DFT-r2SCAN predicts that the (0001) surface plane of AgAsSr [P63/mmc] (terminated by half a plane of Sr, with AgAs beneath) (remark: The ionisation energy lies outside the usual range, so it may be wrong) has a scalar surface stress ½ Tr f (positive if tensile) of -0.1 N/m.

DFT-r2SCAN gives the (2 1 0) surface plane of NiSiV [Pnma] (Si-terminated, with V beneath) a scalar surface stress ½ Tr f (positive if tensile) of 2.0 N/m.

r2SCAN+rVV10 predicts that the (-1 1 1) surface plane of C5H9CdClN2S3 [P-1] (terminated by 3 H, with H beneath) has a scalar surface stress ½ Tr f (positive if tensile) of 0.2 N/m.

DFT-r2SCAN predicts that the (1 0 -1) surface plane of La2NiO6Ru [P21/c] (terminated by 2 O, with O beneath) has a scalar surface stress ½ Tr f (positive if tensile) of 2.0 N/m.

DFT-r2SCAN gives the (0 0 1) surface plane of AsLaO3 [P21/m] (O-terminated, with As beneath) a scalar surface stress ½ Tr f (positive if tensile) of 0.7 N/m.

DFT-r2SCAN gives the (1 0 3) surface plane of In2Mg4N [I41/amd] (terminated by Mg (out of Mg2In), with MgIn (out of Mg2In) and Mg2InN beneath) a scalar surface stress ½ Tr f (positive if tensile) of 0.8 N/m.

DFT-r2SCAN predicts that the (0 0 1) surface plane of CuAu-ordered copper indium sulfide (terminated by half a plane of Cu, with S beneath) has a scalar surface stress ½ Tr f (positive if tensile) of -0.1 N/m.

DFT-r2SCAN predicts that the (1 1 -1) surface plane of fergusonite lanthanum niobate [C2/c] (O-terminated, with La beneath) has a scalar surface stress ½ Tr f (positive if tensile) of 0.7 N/m.

DFT-r2SCAN gives the (0 0 1) surface plane of Au2Ca3Ga4 [C2/m] (CaGa-terminated, with Au beneath) a scalar surface stress ½ Tr f (positive if tensile) of 1.0 N/m.

DFT-r2SCAN gives the (100) surface of PdH [Fm-3m] (ending in PdH over PdH) a scalar surface stress ½ Tr f (positive if tensile) of 3.0 N/m.

DFT-r2SCAN predicts that the (10-11) surface plane of Co3NiY2 [R-3m] (terminated by half a plane of Co, with Y beneath) has a scalar surface stress ½ Tr f (positive if tensile) of 3.7 N/m.

DFT-r2SCAN predicts that the (110) surface of MnAl6 [Cmcm] (ending in Al over 2 Al) has a scalar surface stress ½ Tr f (positive if tensile) of 0.9 N/m.